{"formula": "Li2CO3", "sg": "P63/mcm", "xc": "GGA-PBE", "lowest optical phonon at the zone centre (negative if imaginary) [cm⁻¹]": 59.31}